When orthorhombic Zn2VO4 (space group Imma) (ion: Cu, by: interstitial, directions: 1) is calculated with a learned potential (on structures that it relaxed and DFT didn't), the MLIP migration barrier of interstitial Cu along the lowest-energy path is 0.54 eV.
We ran a learned potential (on structures that it relaxed and DFT didn't) on ilmenite-type MnSnO3 (space group R-3) (ion: Cu, by: interstitial, directions: 1) and found that its MLIP migration barrier of interstitial Cu along the lowest-energy path is 1.006 eV.